Computed values

Compound & Space group & Case & Functional & Result \\
\hline
Sc$_5$BiSe$_4$ & Immm & (001) in-plane biaxial strain of -1% & r²SCAN & maximum distance from Bi to its first-shell neighbors 2.936 Å; strain component in the direction normal to (001) 0.768 % \\
ZrGe & Pnma & at 8 GPa & optB86b-vdW & N(E) within ~0.2 eV of E$_F$ 0.227 states/eV per atom \\